DFT results

Calculations on the reaction HCOOH* → CHOH* + O* on Ru(0001) precovered with 5.9 CO per nm² (1.02 nm² cell) with harmonic transition-state theory on optB88-vdW//rev-vdW-DF2 (remark: the same calculation in rev-vdW-DF2 missed its lab check on clean surfaces' barriers; any barrier to entering the layer is left out) yield a log10 of the reactive sticking probability at 300 °C, assuming no blocking by the layer of -4.6.